Simulation summary

At the r2SCAN+U level, zinc manganese fluoride (ZnMnF₄) (P2/c, no. 13) shows a maximum spin polarization of the current over all directions of 0.0 %, a largest altermagnetic band splitting of 0.00 eV and a mean altermagnetic spin-splitting energy ⟨ΔE⟩ of 0.000 eV.